First-principles data

Compound; Space group; Case; Method; Remark; Result
an O vacancy holding two H in amorphous Ga2O3; -; mean over sites; r2SCAN + transition-state theory; "a learned potential made the glass; not checked against measurements"; "log10 of the lowest-barrier reaction rate (per second) from two H on metals to one H on metal and a hydroxyl at 100 °C in charge state 0 -3.1; log10 of the lowest-barrier reaction rate (per second) from two H on metals to one H on metal and a hydroxyl at 250 °C in charge state 0 1.6"
H/NiSi₂(111) (adatom, Si-terminated surface, preadsorbed Cl at 5.2 nm⁻²); -; A = 1.15 nm²; rev-vdW-DF2; this method missed its lab check on clean surfaces; "E_f [reference species: H₂(g)] -0.19 eV; change in adsorption energy relative to the clean surface (positive = weaker binding) 0.10 eV"
amorphous 5:1:3 indium-gallium-zinc oxide; -; "O atom (bonded to 1 In and 3 Zn; 3.82 Å from the defect) at interstitial H (charge +1; as a hydroxyl; nearest metals In at 2.5 Å, Ga at 2.5 Å, Zn at 2.9 Å, In at 2.9 Å and In at 3.1 Å)"; LAK on r2SCAN geometries; "such values missed their lab check; a learned potential made the glass; includes a lasting rearrangement of the glass"; ¹⁷O quadrupolar coupling constant C_Q 3.32 MHz
amorphous Ta₂O₅ bearing 4.7 OH groups per square nanometer; -; "Cl atom (in Cl3Ta; bonded to Ta; accepting an H bond from O; one of 3 alike) of the adsorbed product of the step O-H* + O-TaCl4* → (O)2TaCl3* + HCl (earlier: TaCl5 binds at O-H and loses Cl as HCl), coverage = 0.79/nm2"; r2SCAN ΔSCF on r2SCAN+rVV10 geometries; "not checked against measurements; one small patch, and a learned potential made the glass; the surface is metastable, as it has a lower form; the product may have lower forms"; "Cl 2p3/2 core-electron binding-energy shift relative to molecular TaCl₅ in the gas phase, Cl bound to Ta, mean over 5 atoms -3.39 eV; Cl 2p3/2 CLS, initial-state component, relative to Cl bonded to Ta in TaCl₅(g), 5-atom mean -2.42 eV; ΔEFS(Cl 2p3/2) relative to the mean over 5 Cl atoms bonded to Ta in gaseous TaCl₅ -0.97 eV"
amorphous In-Ga oxide (In:Ga = 1:5); -; "O atom (of a hydroxyl; neighbours Ga at 1.94 Å (which has 5 O), Ga at 2.02 Å (5 O); H at 0.974 Å; 0.97 Å from the defect) at interstitial H (charge +1; as a hydroxyl; nearest metals Ga at 2.4 Å, Ga at 2.5 Å, Ga at 2.9 Å, In at 3.0 Å and Ga at 3.1 Å), 1 eV broadening, energy scale calibrated to ZnO's measured peak"; r2SCAN with a full core hole; "not checked against measurements; a learned potential made the glass; includes a lasting rearrangement of the glass"; "O K-edge absorption cross section at the 1st of 4 peaks 1.35 Mb; O K-edge XAS peak cross-section (peak 2 of 4) 1.18 Mb; O K-edge absorption cross section at the 3rd of 4 peaks 0.70 Mb; O K-edge absorption cross section at the 4th of 4 peaks 0.45 Mb"
(-111)-oriented monoclinic HfO₂ with a hydroxylated surface holding 2.3 terminal OH, 2.3 bridged OH and 2.3 H₂O per square nanometre; -; "surface O atom (bonded to Hf, and to C of the adsorbate; accepting an H bond from O; 0.2 Å above the adsorbate-free surface's top heavy atom) beside reacted hexafluorobutadiene (split into F (on Hf) and C4F5 (on O)), coverage = 0.76/nm2"; PBEsol ΔSCF on r2SCAN+rVV10 geometries; "its lab check passed, but had no case like this; other products may be lower"; "BE(O 1s) relative to E_vac of the surface prior to adsorption (single-line experimental calibration) 536.76 eV; ΔBE(O 1s) vs. the substrate peak 1.87 eV"
YCl₂ + CH₃Cl abstraction channel of the gas-phase YCl₃ + CH₃ reaction; -; -; transition-state theory with Eckart tunneling on ωB97M-V//ωB97X-D3(BJ); not checked against measurements; "log10 of the fraction of collisions leading to reaction at 100 °C (high-pressure limit) -22.8; log10 of the fraction of collisions leading to reaction at 200 °C (high-pressure limit) -18.6; log10 of the fraction of collisions leading to reaction at 300 °C (high-pressure limit) -15.9; log10 of the fraction of collisions leading to reaction at 400 °C (high-pressure limit) -14.1"
low-density a-InGaZnO₄ model with ρ = 4.75 g·cm⁻³; -; "In atom (neighbours O at 2.00, 2.06, 2.12 and 2.13 Å; nearest metal In at 3.20 Å; 2.42 Å from the defect) at an O vacancy holding one H (charge 0; as H on metal; the missing O was bonded to 3 In; nearest metals In at 2.2 Å, In at 2.3 Å, In at 2.4 Å, Zn at 3.2 Å and In at 3.7 Å)"; r2SCAN; "not checked against measurements; a learned potential made the glass; it may ionize in a larger cell; this method's Ga and In couplings were 30 to 70% too small in two measured radicals; the isotropic part lacks core polarization; this form is never the stable one in HSE06"; "isotropic hyperfine constant A_iso of ¹¹⁵In -66.0 MHz; ¹¹⁵In hyperfine coupling tensor principal component (smallest in magnitude) -58.0 MHz; second-strongest principal hyperfine coupling to the indium-115 nucleus -66.0 MHz; ¹¹⁵In HFCC (largest-magnitude principal component) -73.0 MHz"
amorphous ternary oxide containing gallium and zinc in a mole ratio of 5 to 1; -; "Ga atom (with a share of the trapped electrons; neighbours O at 1.90, 1.90 and 1.96 Å; nearest metal Ga at 2.64 Å; 1.52 Å from the defect) at an O vacancy (charge 0; the missing O was bonded to 3 Ga; nearest metals Ga at 1.5 Å, Ga at 1.8 Å, Ga at 2.4 Å, Zn at 3.2 Å and Ga at 3.5 Å)"; HSE06 on r2SCAN geometries; "such values missed their lab check; a learned potential made the glass"; "⁷¹Ga quadrupole coupling constant (C_Q) -24.7 MHz; asymmetry parameter of the nuclear quadrupole interaction 0.43"
cubic KTaO₃ (KTO); No. 221; cubic perovskite, (001)[110] shear, remaining stress components relaxed; PBEsol; past the first instability in r2SCAN; "true (Cauchy) shear stress when sheared by 7% 6.98 GPa; true (Cauchy) shear stress when sheared by 10.5% 10.5 GPa; true (Cauchy) shear stress when sheared by 14% 14.2 GPa; true (Cauchy) shear stress when sheared by 17.5% 17.9 GPa; true (Cauchy) shear stress when sheared by 21% 21.7 GPa; true (Cauchy) shear stress when sheared by 24.5% 25.4 GPa"
adsorbate-free W (110) facet; -; "surface W atom (bonded to 10 W, and to Cl of the adsorbate; level with the adsorbate-free surface's top heavy atom; one of 8 alike) beside reacted SnCl4 (split into Sn (on W) and 4 × Cl (on W)), coverage = 0.88/nm2"; PBEsol ΔSCF on r2SCAN+rVV10 geometries; "its lab check passed, but had no case like this; other products may be lower"; "W 4f7/2 core-level binding energy (CLBE, Fermi-level reference, aligned to one measured peak) 31.26 eV; ΔBE(W 4f7/2) vs. the substrate peak -0.13 eV"
bare (0001)-oriented Ru; -; "band of the Ru-C stretch of CH3 bonded to Al and Ru (mixed with the Al-C stretch of CH3 bonded to Al and Ru; one mode per cell) at the reacting site after the step AlMe3 → AlMe2* + Me*, simulation cell of 1.0 nm²"; rev-vdW-DF2; "such values missed their lab check in r2SCAN+rVV10; the product may have lower forms"; harmonic frequency 393 cm^-1
rutile germania; No. 136; Tc_Ge, charge -1, spin 1, about D2h symmetry, nucleus: Ge with 6 O at 1.83 to 1.93 Å, 2.9 Å from the atom with the most spin, mean of 2 alike; PBEsol on HSE06 geometries; the isotropic part lacks core polarization; "⁷³Ge Fermi contact hyperfine interaction -4.42 MHz; uniaxial part (A∥ − A_iso)/2 of the Ge-73 hyperfine tensor 0.10 MHz"
gaseous SiCl3(hfac); -; name: trichloro(hexafluoroacetylacetonato)silane; binary-encounter-Bethe (BEB) theory on Hartree-Fock orbitals with an ωB97M-V threshold; this method missed its lab check; maximum total electron-impact ionization cross section 24.9 Å²
amorphous 10:1:1 indium-gallium-zinc oxide; -; O atom (neighbours In at 2.02 Å (which has 5 O), In at 2.08 Å (5 O), In at 2.12 Å (6 O)), quenched structure 7, no defects; r2SCAN; "not checked against measurements; a learned potential made the glass"; initial-state ΔBE(O 1s) vs. the O mean in the defect-free film -0.66 eV
amorphous 2:1:3 indium-gallium-zinc oxide; -; "O atom (bonded to 2 In, 1 Ga and 1 Zn; to 2 In, 1 Ga and 2 Zn without the defect; 2.90 Å from the defect) at an O vacancy (charge 0; the missing O was bonded to 3 In and 1 Zn; nearest metals Zn at 1.9 Å, In at 1.9 Å, In at 2.1 Å, In at 2.3 Å and Ga at 3.3 Å)"; r2SCAN; "not checked against measurements; a learned potential made the glass; with the core hole its sign may differ"; "initial-state ΔBE(O 1s) vs. the O mean in the defect-free film 0.27 eV; initial-state O 1s core-level binding energy shift relative to the same atom in the defect-free structure 0.14 eV"
first transition state in the aqueous cleavage of the Si-O bond of Si(CH2CH2CF3)(OH)2-OSiH3 (a cluster model of a low-k film or a silane's monolayer) by acid hydrolysis with H3O⁺; -; "3 further explicit waters, etchant at 1 mol/L, associative path; at this point: Si-O forms and 2 H transfers"; B3LYP-D4/C-PCM; -; "distance between the central Si and the leaving O 1.823 Å; magnitude of the imaginary frequency ν‡ 121 cm^-1; silicon–oxygen separation along the forming bond 2.015 Å; angle between the forming bond and the leaving-group bond 176 °"
β-Si3N4(0001) with 6.0 NH2 and 6.0 NH per nm²; -; band of the antisymmetric N-H stretch of NH2 bonded to Si (one mode per cell) at the reacting site after the step Ru(chd)(CO)3 → Ru(chd)(CO)2* + CO (chd = 1,3-cyclohexadiene), 1.5 nm² cell; PBEsol; "such values missed their lab check in r2SCAN+rVV10; the product may have lower forms"; harmonic frequency 3482 cm^-1
product complex (PC) for the abstraction CrO₂Cl₂(g) + SiCl₃(g) → CrO₂Cl(g) + SiCl₄(g); -; doublet state; r2SCAN-D4//ωB97X-D3(BJ); not checked against measurements; ΔH_298 with respect to the isolated reactants -164.5 kJ mol⁻¹
O interstitial near the amorphous ZrO₂/amorphous Al₂O₃ interface; -; 1.2 Å from interface 2 inside amorphous Al₂O₃, coordinated by 1 Al + 1 O + 1 Zr in the 0 charge state and by 2 Al + 1 Zr in the -2 state; HISS; "one site in one model; the defect moves or rebonds away from this site; not converged with the cell's size; its depth differs with its charge; the same calculation in HSE06 missed its lab check"; effective correlation energy U for defect charge q = -1 -1.07 eV
bare Ge(100) showing the p(2×2) buckled-dimer structure; -; reaction Ti(NMe2)4 → Ti(NMe2)3* + NMe2* (dissociative adsorption), surface supercell of 1.28 nm²; rev-vdW-DF2//r2SCAN+rVV10; "r2SCAN+rVV10 missed its lab check on barriers; a higher saddle may lie on the way; the saddle covers only a later part of the step; the saddle covers only part of the step"; reverse activation energy 0.41 eV
tetragonal rutile tin dioxide; -; Sb_Sn–Ga_Sn complex, most stable configuration of each charge state; HSEsol; "the pair may not be bound; the supercell may bias an open shell's anisotropy; not checked against measurements"; "lowest principal value of the force dipole tensor at defect charge q = +2, Fermi level at the top of the valence band (positive when it dilates the crystal) -12.8 eV; P2 (principal elastic dipole components ordered P1 ≤ P2 ≤ P3, positive = expansive), q = +2, EF = E_VBM -8.0 eV; largest principal value of the elastic dipole tensor in charge state +2 with the Fermi level at the VBM (positive for lattice expansion) 1.0 eV"
cubic Cu (copper); No. 225; B adatom on the (111) surface, unreconstructed, with the B step (close-packed, with a triangular microfacet), on the vicinal (332) surface with terraces 11.7 Å wide, one B per 7.6 Å of step, with B at the step, in an fcc hollow, bonded to 1 Cu of the terrace and 2 Cu of the step's edge; PBEsol; -; "vertical distance above the unrelaxed step edge 1.09 Å; signed horizontal distance from the ideal, unrelaxed step edge (downhill positive) -0.79 Å; shortest B-Cu interatomic distance 1.90 Å"
amorphous 3:1:1 indium-gallium-zinc oxide; -; "In atom (bonded to 6 O; 3.80 Å from the defect) at interstitial H (charge -1; as a hydroxyl; nearest metals Zn at 2.5 Å, Ga at 2.7 Å, In at 2.7 Å, Zn at 2.7 Å and In at 2.9 Å)"; r2SCAN; "not checked against measurements; a learned potential made the glass; it may ionize in a larger cell; metals trap two of the electrons, and in HSE06 such forms are almost never as stable as charge +1; without the cell's charged background, about 0.2 eV higher per unit of positive charge; with the core hole its sign may differ"; "initial-state ΔBE(In 1s) vs. the In mean in the defect-free film -0.36 eV; initial-state In 1s core-level binding energy shift relative to the same atom in the defect-free structure -0.05 eV"
gas-phase protolysis ScCp3 + N2H4 → Sc(NH2NH)Cp2 + CpH; -; -; r2SCAN-D4//ωB97X-D3(BJ); the same calculation in ωB97M-V missed its lab check on activation energies; H(TS) − ΣH(isolated starting reactants) at 298 K for step 2 of 2 on the singlet path -28.5 kJ mol⁻¹
rutile TiO₂, clean (110) surface; -; ordered monolayer of the phosphonic acid C18H39O3P (R-PO(OH)2 → RPO3H* + H*, R = octadecyl, H* on a surface anion); BEEF-vdW on rev-vdW-DF2 geometries; "not checked against measurements; sensitive to the slab's thickness; a small difference, which magnifies errors; at one density or more, protons moved, so the layer isn't quite the equation's product"; differential reaction energy per molecule from 2.61 to 3.49 molecules/nm² (negative = favorable) -2.3 eV
amorphous ternary oxide containing indium and zinc in a mole ratio of 1 to 1; -; "Zn atom (bonded to 4 O; 2.76 Å from the defect) at interstitial H (charge -1; as H on metal; nearest metals Zn at 1.7 Å, Zn at 1.8 Å, Zn at 2.8 Å, Zn at 3.1 Å and In at 3.5 Å)"; HSE06 on r2SCAN geometries; "such values missed their lab check; a learned potential made the glass; usually not the lowest form at this charge"; ⁶⁷Zn quadrupole coupling constant (C_Q) -22.5 MHz
orthorhombic Hf0.5Zr0.5O2(100) on amorphous SiO2; -; "Hf atom (bonded to 5 O at 1.97 to 2.09 Å; 3.8 Å from the defect's centre; 1.5 Å into the orthorhombic Hf0.5Zr0.5O2 from the interface) at an O vacancy with added N (charge +5; 1.0 Å into the amorphous SiO2 from the interface) in a stack"; PBEsol ΔSCF on HSE06 geometries; "atoms' shifts narrowly missed their lab check; one small model of the interface; the alloy is an ordered stand-in; includes a wider rearrangement of the stack; atoms move off their sites; the passivant doesn't stay bonded at the defect; the frozen core made Hf's shifts 21% too large in test molecules"; "Hf 4f BE shift with respect to the mean line of pristine o-Hf₀.₅Zr₀.₅O₂ 0.92 eV; initial-state ΔEB of Hf 4f relative to the mean line in orthorhombic Hf₀.₅Zr₀.₅O₂ without the defect 0.78 eV; final-state relaxation contribution to the Hf 4f binding energy shift relative to the average for atoms inside pristine orthorhombic Hf₀.₅Zr₀.₅O₂ 0.14 eV"
a bilayer of PtSSe (Se-Pt-S from the bottom) on SnS2 midway between AbC AcB and AbC BaC stacking; -; sites lettered from the bottom, anions in capitals, strained to a common lattice; HSE06-D3(BJ) on r2SCAN+rVV10 geometries; not checked against measurements; potential step (top vacuum minus bottom vacuum) -818.4 mV
cubic ordered Ga₀.₂₅Al₀.₇₅P; No. 215; Moᵢ, ordered alloy, chemical potentials referenced to the elemental phases; rev-vdW-DF2 with HSE06 band edges; "a lower state may be missing; not checked against measurements"; "formation energy ΔEf with the Fermi level at the center of the bandgap 3.03 eV; energetically most favorable charge state, Fermi level halfway between VBM and CBM 0.00 e"
bare (110) face of GaP; -; "reaction H2O(g) → OH* + H* (dissociative adsorption; OH goes to the Ga atom and H to the P atom) at two bonded surface atoms (bare Ga and bare P), simulation cell of area 1.25 nm²"; r2SCAN+rVV10; its k-points omit Γ, so the gap may be too wide; "calculated electronic gap of the thin slab model with its surface states prior to the reaction step 1.87 eV; calculated thin-slab band gap including surface states at the transition state 1.92 eV; calculated gap between the highest occupied and lowest unoccupied levels of the thin slab bearing the adsorbed products (surface states included) 1.90 eV"
restructured, hydroxylated tetragonal-phase SrTiO₃(001) slab, SrO-terminated, with OH bridging pairs of Sr and lattice OH, with 5.0 HF per square nanometre adsorbed; -; removal of one surface atom as H2O(g), cell area 1.21 nm²; HSE06//r2SCAN+rVV10; "not checked against measurements; a rebuilt layer, which a real surface needn't reach; an upper bound"; lowest-energy removal cost among the sites examined, any ligands taken off the surface 0.58 eV